Calculated properties

Mg3NpN4 in P2/c was studied in r2SCAN, where its magnetic moment per atom equals 0.00 μB per atom.